First-principles data

α-cristobalite SiO$_2$(101) surface with 4.9 single silanol groups/nm², reaction O-Nb(OEt)4* + H2O → O-Nb(OH)(OEt)3* + EtOH (co-reactant's ligand exchange; following O-H* + Nb(OEt)5 → O-Nb(OEt)4* + EtOH; the grafted Nb is bonded to one O and one OH of the surface), computational cell spanning 1.63 nm^2 | HSE06-D3(BJ)//r²SCAN+rVV10 | computed gap of the thin slab with its surface states (before the step) 5.36 eV | highest occupied level of the slab (before the step, relative to vacuum) -7.42 eV | lowest unoccupied level of the slab (before the step, relative to vacuum) -2.06 eV | computed gap of the thin slab with its surface states (at the transition state) 5.64 eV | computed gap of the thin slab with its surface states (after the step, with any gaseous product gone) 5.68 eV | highest occupied level of the slab (after the step, with any gaseous product gone, relative to vacuum) -7.74 eV
Ga substituting for Al near the interface of Al$_2$O$_3$ with the cation-terminated In$_{0.5}$Ga$_{0.5}$As(001) surface, 3.3 Å into the amorphous Al2O3 from interface 2, the lower cation-terminated (001) face of In0.5Ga0.5As against Al2O3, at a site bonded to 5 O | DFT-r2SCAN (remark: one site in one model; shallow levels aren't counted; includes a wider rearrangement of the stack) | stable charge across the gap of In0.5Ga0.5As 0.00 e
HfO$_2$ (amorphous, 6.7 surface OH per nm²), surface Hf atom (bonded to 5 O; 3.1 Å below the adsorbate-free surface's top heavy atom) beside reacted SiH2 (turned into H3OSi (with OH from the slab, on O)), adsorbed at a surface density of 0.84 × 10¹⁴ per cm² | r²SCAN+rVV10 (remark: one small patch, and a learned potential made the glass; other products may be lower) | shortest bond length Hf-O 2.04 Å | longest bond length Hf-O 2.12 Å
gallium(III) phosphide (GaP), substitutional copper impurity at the gallium site (Cu$_{\mathrm{Ga}}$), charge -1, spin 1/2, about C1 symmetry, nucleus: P with 1 Cu at 2.29 Å and 3 Ga at 2.32 to 2.35 Å, 2.29 Å from the atom with the most spin | DFT-HSE06 (remark: the isotropic part lacks core polarization) | principal ³¹P hyperfine value (smallest in size) 22.7 MHz | principal ³¹P hyperfine value (middle in size) 24.6 MHz | principal ³¹P hyperfine value (largest in size) 82.8 MHz
reactant complex of the gas-phase abstraction Co(Me-amd)2 + OH → Co(CH3NC(CH3)NCH2)(Me-amd) + H2O, triplet; Me-amd: N,N'-dimethylacetamidinate | ωB97X-V | Co-O distance (additional bond between the two reactants) 1.78 Å | Co-O Mayer bond order (additional bond between the two reactants) 1.12 | total Hirshfeld charge on the first reactant's atoms 0.25 e | net spin population on the first reactant's atoms 1.89
Mg-doped GaAlAs$_2$ (P-4m2, 3.12% of Ga sites substituted, 3.4×10²⁰ cm⁻³), ordered alloy supercell, periodic charge-neutral doping, pristine r2SCAN lattice constants, SOC not included | LAK on r²SCAN geometries (remark: the same calculation in HSE06 missed its lab check) | computed change in the band gap (undoped host with as many holes in jellium) 0.004 eV | rise of the absorption edge (undoped host with as many holes in jellium) 0.156 eV | optical effective mass (undoped host with as many holes in jellium) 0.484 m_e | unscreened plasma energy (undoped host with as many holes in jellium) 0.988 eV
In-Zn-O in the amorphous phase (In:Zn at. ratio 2:1), O atom (bonded to 2 In and 2 Zn; 2.60 Å from the defect) at interstitial H (charge -1; as a hydroxyl; nearest metals Zn at 2.5 Å, Zn at 2.7 Å, In at 2.7 Å, In at 3.0 Å and In at 3.0 Å) | DFT-r2SCAN (remark: such values missed their lab check; a learned potential made the glass; the structure isn't a minimum in HSE06; it may ionize in a larger cell; metals trap two of the electrons, and in HSE06 such forms are almost never as stable as charge +1; includes a lasting rearrangement of the glass) | quadrupole coupling C_Q of ¹⁷O -1.74 MHz | field-gradient asymmetry η 0.62
amorphous In-Ga-Zn oxide (In:Ga:Zn = 1:4:1), O atom (bonded to 2 Ga and 1 Zn; 3.10 Å from the defect) at an O vacancy (charge 0; the missing O was bonded to 3 Ga; nearest metals Ga at 1.5 Å, Ga at 1.6 Å, Ga at 2.6 Å, Ga at 3.5 Å and Zn at 3.5 Å) | DFT-r2SCAN (remark: not checked against measurements; a learned potential made the glass; with the core hole its sign may differ) | initial-state O 1s binding-energy shift (relative to its element's mean in the defect-free film) -0.69 eV | initial-state O 1s binding-energy shift (relative to the same atom without the defect) -0.57 eV
bare m-WO$_3$(001) with adsorbed SiH$_2$Cl$_2$, intact molecule, surface coverage 0.92 nm^-2 | r²SCAN+rVV10 (remark: at best metastable, as a reacted form is lower in r2SCAN+rVV10) | deformation energy of the surface 0.05 eV | deformation energy of the adsorbate 0.03 eV | interaction energy of the deformed adsorbate and surface -0.70 eV | nonlocal dispersion term of the adsorption energy -0.30 eV | zero-point energy change on adsorption 0.03 eV | highest harmonic wavenumber of the adsorbate 2313 cm-1
rutile SnO2 in P42/mnm, Be on Sn's site, charge -2, Be relaxed off the site, no free-carrier scattering, 1e20 defects/cm³, averaged over directions | r²SCAN + T-matrix and Boltzmann transport (remark: this method missed its lab check on dopants that give free carriers; the defect's scattering is probably a little low) | lattice thermal conductivity at 300 K (with only the defect's force-constant change) 25.7 W/(m K)
clean GaN(10$\bar{1}$0), C atom (bonded to 2 F and C, and to N of the surface; one of 2 alike) of intact adsorbed hexafluorobutadiene, adsorbed at a surface density of 1.01 × 10¹⁴ per cm² | r²SCAN+rVV10 | shortest bond length C-F 1.37 Å | longest bond length C-F 1.39 Å | bond length C-C 1.55 Å | bond length C-N (to the surface) 1.43 Å | height above the adsorbate-free surface's top heavy atom 1.4 Å
layer of F atoms adsorbed on stepped Ir(211), 5.5 fluorine atoms per square nanometer | rev-vdW-DF2 (remark: this method missed its lab check on pure metals) | mean adsorption energy per F atom (F taken from gaseous HF minus ½ H2, negative if exothermic) -0.23 eV
diamond cubic Si in Fd-3m, Zn on Si's site next to interstitial Ni, charge -1, spin 1/2, about Cs symmetry, nucleus: Ni with 5 Si at 2.30 to 2.34 Å and 1 Zn at 2.38 Å, part of the defect and with the most spin | r²SCAN on HSE06 geometries | net spin on the atom (in its Voronoi cell) 0.234 electrons
GaAlAs2 (P-4m2) with Se on 3.12% of the As sites (6.8×10²⁰ cm⁻³), ordered alloy, periodic array of neutral dopants, at the undoped r2SCAN lattice, no spin-orbit coupling | LAK on r²SCAN geometries (remark: the same calculation in HSE06 missed its lab check) | rise of the absorption edge (undoped host with as many electrons in rigid bands) 0.254 eV | optical effective mass (undoped host with as many electrons in rigid bands) 0.354 m_e | unscreened plasma energy (undoped host with as many electrons in rigid bands) 1.63 eV
gas-phase dissociation NbCl4(NHtBu) → NbCl4 + NHtBu | PBE0-D3(BJ)//ωB97X-D3(BJ) (remark: not checked against measurements) | bond dissociation energy at 0 K 2.60 eV
aluminum nitride (AlN), substitutional technetium impurity at the aluminum site (Tc$_{\mathrm{Al}}$), charge +1, spin 1/2, about Cs symmetry, nucleus: N with 3 Al at 1.90 to 1.92 Å and 1 Tc at 1.96 Å, 1.96 Å from the atom with the most spin, mean of 2 alike | PBEsol on HSE06 geometries | isotropic ¹⁴N hyperfine coupling a -1.43 MHz | axial ¹⁴N hyperfine coupling b (A∥ = a + 2b) 1.93 MHz | quadrupole coupling eQVzz/h of ¹⁴N -1.28 MHz | net spin on the atom (in its Voronoi cell) 0.031 electrons
In-Zn-O in the amorphous phase (In:Zn at. ratio 1:2), O atom (bonded to 2 In and 2 Zn at 1.93 to 2.30 Å) (the higher in coupling of 2 such), melt-quench model no. 4, without defects | r²SCAN with semicore states (remark: such values missed their lab check; a learned potential made the glass) | quadrupole coupling C_Q of ¹⁷O 3.41 MHz
β-gallium(III) oxide in C2/m, defect pair of hydrogen in an interstitial position and a substitutional sulfur impurity at the oxygen site (H$_{\mathrm{i}}$–S$_{\mathrm{O}}$), O sublattice position coordinated by 3 Ga atoms, mean separation 1.91 Å, total spin magnetization 0 μB (charge state +3), 1 μB (charge state +2) | DD-r²SCAN (remark: a lower electronic state was found; one charge is never the lowest (negative U); the pair isn't bound at some charges; such values missed their lab check) | relaxation energy (charge +3, from the geometry of charge +2) 3.19 eV
hexagonal lanthana, defect pair of a substitutional strontium impurity at the lanthanum site and a substitutional silicon impurity at the lanthanum site (Sr$_{\mathrm{La}}$–Si$_{\mathrm{La}}$), ground-state structure at each charge state q | DFT-r2SCAN (remark: not checked against measurements) | relaxation volume (charge 0) -3.2 Å³ | slope of the formation energy with tensile biaxial strain in the (001) plane (charge 0) 251 meV/% | slope of the formation energy with tensile strain under uniaxial stress along [100] (charge 0, minimum over orientations) 42 meV/% | slope of the formation energy with tensile strain under uniaxial stress along [100] (charge 0, maximum over orientations) 51 meV/%
In-Zn-O in the amorphous phase (In:Zn at. ratio 5:1), O atom (neighbours In at 2.12 Å (which has 6 O), In at 2.15 Å (5 O), In at 2.18 Å (6 O)), defect-free, melt-quenched sample 1, broadened by 1 eV, energy scale aligned to the experimental peak of ZnO | r²SCAN with half a core hole (remark: such values missed their lab check; a learned potential made the glass) | onset of the O K-edge absorption (where the cross-section reaches 0.25 Mb) 530.69 eV | centroid of the O K-edge absorption (over 528 to 548 eV) 538.12 eV | peak energy of the O K-edge absorption (1st of 2 peaks) 533.1 eV | peak energy of the O K-edge absorption (2nd of 2 peaks) 538.9 eV
3C-SiC in F-43m, Sb on Si's site next to a vacancy of Si, in the lowest form on its migration path | DFT-r2SCAN (remark: not checked against measurements) | relaxation volume (charge +1, Fermi level at the valence band top) -1.4 Å³ | relaxation volume (charge +1, Fermi level at the conduction band bottom) -1.8 Å³
SiH4 adsorbed on Ru(0001) precovered with 3.1 Me-amd per nm², 1.59 nm² cell, Me-amd: N,N'-dimethylacetamidinate | optB88-vdW//rev-vdW-DF2 (remark: the same calculation in rev-vdW-DF2 missed its lab check on clean surfaces; an adsorbed state may be short-lived; it may split as it lands) | adsorption energy (negative if bound) -1.55 eV
unsupported ML h-BN, one impact of a neutral 50 eV Ar atom, incident at 75° from the normal, on a line that passes 1.75 Å from N at the top and 1.78 Å from B at the top, slab at 0 K, depths below the host's highest atom, negative above it | r²SCAN molecular dynamics (remark: one trajectory, not a mean) | depth of the projectile (at 108.9 fs) -3.57 Å
amorphous InGaZnO$_4$ network, reaction Zn-O + H2 → Zn-H + H-O of one molecule with one Zn-O bond, one reaction site chosen for a low transition state: 1.97 Å bond, attacked Zn 4-fold coordinated by O, leaving O linked to 2 Zn and 2 In, making angles of 84°, 113° and 166° with the bond | rev-vdW-DF2 on r²SCAN+rVV10 geometries (remark: barely checked against measurements; a learned potential made the glass; probably about 0.2 eV too low, to judge by coupled cluster on molecules; the search is unsure in glasses with a metal; reducing the cations instead may be far more favourable) | transition-state energy (relative to the free gas and the empty glass) 0.97 eV | activation barrier (from the molecule's lowest state beside the bond) 0.73 eV